Calculated properties

| Crystal | Space group | Case | measured | Theory | Remark | Result |
|---|---|---|---|---|---|---|
| Sc₄SbAs₃ | Pm3̄m | - | - | PBEsol | doubtful: the k-mesh, or the interpolation on it, may be too coarse | mean linear thermal expansion coefficient at 300 K 11.08 10⁻⁶/K; mean Grüneisen parameter at 300 K 1.544 |
| IrLiTe₂ | P3̄m1 | - | - | PBEsol | - | bulk modulus 55 GPa |
| SnSi₄C₅ | I4̄m2 | - | - | r2SCAN | doubtful | hole mass (harmonic mean over directions) 0.517 m_e |
| AlB2-type ScB₂ | P6/mmm | +1.6% (0001) biaxial strain, out-of-plane dimension fixed | unstrained ScB2 (P6/mmm): band gap = 0 eV (a metal, no gap) | r2SCAN | - | computed band gap 0.00 eV |